Computed values

1. tetragonal Al4SbAs2P in #111: PET-OMat-S (machine-learned potential) B0 64 GPa
2. orthorhombic Nb3WSi8 in #71, neutral Nb vacancy defect (Vac_Nb) (site 1 of 2), 36-atom supercell, elemental reference states: r2SCAN meta-GGA formation energy 4.70 eV
3. monoclinic YNbO4 (yttrium orthoniobate) in #13, (001) facet, 8.0 Å thin film: PBE0@PBE CBM depth below vacuum 2.53 eV
4. Th2Cd in I4/mcm: r2SCAN meta-GGA calculated Eg 0.00 eV
5. monoclinic ordered InP0.6Sb0.4 in #8: r2SCAN meta-GGA a-axis lattice constant 14.41 Å, length of lattice vector b 4.359 Å, c-axis length 10.69 Å, calculated density 5.177 g/cc, average nearest-neighbor distance 2.614 Å, cell angle beta (conventional cell) 119.5 degrees
6. krutaite (copper diselenide), (110) facet, 8.7 Å thin film: DFT (PBE) surface energy per unit area 0.30 J m⁻²
7. trigonal AuCuSn2 in #149: PET-OMAD-S (machine-learned potential) mean atomic volume 20.4 A^3/atom
8. tetragonal ordered AlSb0.5As0.5 in #115, Sn-for-Al substitution (Sn_Al), sublattice concentration 1/16: PET-OMAD-S (machine-learned potential) ΔE_sub 0.67 eV
9. hexagonal TiSSe in #186, two-dimensional (2D) nanosheet, 2 layers thick: vdW-DF2 density of electronic states g(E) within roughly 0.2 eV on either side of the Fermi level 0.235 states/eV per atom
10. rhombohedral ordered Hf0.5Ti0.5C in #166, (10-10) facet, 3.6 Å thin film: DFT (PBEsol) calculated Eg 0.42 eV
11. trigonal Ni2SbPS6 in #157, two-dimensional (2D) nanosheet, 1-layer: rev-vdW-DF2 (remark: doubtful) work function 5.51 eV
12. NaH in Fm-3m: r²SCAN+D3(BJ)-ATM static relative permittivity 8.1